Computed values

Si adatom on a freestanding 1T-phase SnS2 monolayer by hybrid DFT (HSE06) (remark: the adatom has sunk in, nearly as a split interstitial; the same atoms are lower as another defect; such values missed their lab check) → ε(−/2−) − Ev 2.89 eV, Ec − ε(−/2−) -0.37 eV, defect level ε(-1/-2) with respect to the vacuum level -4.55 eV